{"compound": "beta-Si3N4", "system": "C(N)-Ge(Si) associate, charge +1, on the N site with 3 Si at 1.73 Å, atom: N with 2 Si at 1.72 to 1.73 Å and 1 Ge at 1.82 Å, 1.8 Å from the defect", "method": "r²SCAN ΔSCF", "remark": "such values missed their lab check", "N 1s binding energy shift with respect to the corresponding site in the pristine bulk [eV]": 0.48, "N 1s XPS chemical shift vs. the mean of all nitrogen sites in the defect-free crystal [eV]": 0.58, "initial-state N 1s binding-energy shift with respect to the corresponding site in the pristine crystal [eV]": 0.69, "screening contribution to the N 1s binding-energy shift with respect to the corresponding site in the pristine crystal [eV]": -0.21}